compound  symmetry  system  method  electron band mass [m₀]
orthorhombic Ca$_{3}$GeSe$_{4}$  Pmn2$_{1}$, orthorhombic  -  r²SCAN+rVV10  0.29
orthorhombic HfSiTe$_{4}$  Cmc2$_{1}$, orthorhombic  -  r2SCAN meta-GGA  0.42
monoclinic ZnGeAsP  P2, monoclinic  -  r2SCAN meta-GGA  0.19
trigonal MgAl$_{3}$Te$_{4}$I  P3m1, trigonal  carriers: electrons  HSE06 with spin-orbit coupling where it matters  0.42
fergusonite yttrium niobate  -  -  r2SCAN meta-GGA  1.70
cubic Na$_{2}$PdH$_{6}$ (sodium palladium hydride)  Fm-3m, cubic  -  r2SCAN meta-GGA  0.44
monoclinic BaSnO$_{2}$ (barium tin oxide)  C2/c, monoclinic  -  r2SCAN meta-GGA  0.58
tetragonal AcAsO$_{4}$  I4$_{1}$/a, tetragonal  -  r2SCAN meta-GGA  0.41